Computed values

Task: estimate the GGA-PBE result for In5GaAs6 (space group Cm).
Answer: softest optical mode frequency at q = 0 (negative if unstable) 43.66 cm^-1

Task: estimate the GGA-PBEsol result for cadmium palladium oxide (CdPdO2) (space group Pmna).
Answer: softest optical mode frequency at q = 0 (negative if unstable) -55.94 cm^-1